Calculated properties

Task: estimate the r2SCAN+rVV10 result for the reaction Mo(PhEt)2 → Mo(PhEt)* + PhEt* (Mo(PhEt)2 = bis(ethylbenzene)molybdenum) at a full inhibitor layer of 3-hexyne (bound by hexyne → C6H9* + ½ H2; 2.8 per nm²), less one molecule per cell, on bare TiN(100) surface (1.78 nm² supercell) (remark: not checked against measurements; from a constrained structure, not a true saddle; the inhibitors move aside, over an unknown barrier).
Answer: activation energy Ea referenced to the adsorbed state 1.79 eV